crystal; case; functional; remark; log10 of an upper bound on the high-pressure rate constant in s⁻¹ at 200 °C; log10 of an upper bound on the high-pressure rate constant in s⁻¹ at 300 °C; log10 of an upper bound on the high-pressure rate constant in s⁻¹ at 400 °C
gas-phase reaction [Y(SiH3)3]2 → 2 Y(SiH3)3; -; a collision-limit estimate on ωB97M(2)//PBE0-D3(BJ); not checked against measurements; -17.7; -10.8; -5.9
the gas-phase reaction In(CF3)Cl2 → In(CF3)Cl + Cl; -; a collision-limit estimate on ωB97M(2)//PBE0-D3(BJ); not checked against measurements; -23.4; -16.3; -11.3
gas-phase reaction Hf(NHtBu)(OMe)3 → Hf(OMe)3 + NHtBu; -; a collision-limit estimate on CCSD(T)//PBE0-D3(BJ); not checked against measurements; -25.0; -17.0; -11.4
gas-phase reaction NbCl5(NCMe) → NbCl5 + MeCN; NCMe: acetonitrile; a collision-limit estimate on PBE0-D3(BJ); not checked against measurements; 9.8; 11.1; 12.1